First-principles data

Calculations on CdHg3MgSe5 (space group Imm2) with r2SCAN+D4 yield a median photon energy of the optical transitions of 3.795 eV.
Calculations on Li₃AgLu₄Te₈ (space group P3̄m1, no. 164) with DFT-PBEsol yield a median photon energy of the optical transitions of 3.502 eV.
Calculations on KRbU2O6 (space group Fm-3m) (+2% uniaxial strain along [111]) with DFT-HSE06 (remark: doubtful: the result may have an error that comes from the set-up or the analysis) yield a median photon energy of the optical transitions of 10.34 eV.
Calculations on Y₆WO₁₂ (space group R3̄, no. 148) with DFT-r2SCAN yield a median photon energy of the optical transitions of 9.038 eV.